1. one adsorbed H atom on an Os(0001) substrate: r²SCAN+rVV10 closest Os separation at the energetically most favourable adsorption site 1.93 angstrom, height above the topmost atom of the clean surface at the most stable adsorption site 1.08 angstrom, Bader charge q in the most favorable site -0.27 e, Hirshfeld spin moment (absolute value) of the adsorbed atom at its global-minimum adsorption site 0.00 μB, hcp-hollow energy minus fcc-hollow energy 0.064 eV